Computed values

At the DFT (r2SCAN) level, a $\mathrm{Mg_{Al}}$-$\mathrm{Va_{Al}}$ pair in wurtzite aluminium nitride (No. 186) (charge-state-specific ground-state geometry) (remark: the pair may not be bound; not checked against measurements) shows a relaxation volume (charge -2, Fermi level at the valence band top) of 9.1 Å³, a relaxation volume (charge -2, Fermi level at the conduction band bottom) of -4.4 Å³, a slope of the formation energy with tensile biaxial strain in the (001) plane (charge -2, Fermi level at the valence band top) of -454 meV/%, a slope of the formation energy with tensile strain under uniaxial stress along [100] (charge -2, Fermi level at the valence band top, minimum over orientations) of -187 meV/% and a slope of the formation energy with tensile strain under uniaxial stress along [100] (charge -2, Fermi level at the valence band top, maximum over orientations) of -150 meV/%.

At the CCSD(T)//ωB97X-D3(BJ) level, the gas-phase dissociative electron attachment e⁻ + i-Si4H10 → SiH(SiH3)2 + SiH3⁻ (remark: not checked against measurements) shows a thermochemical threshold energy at 0 K of 1.77 eV.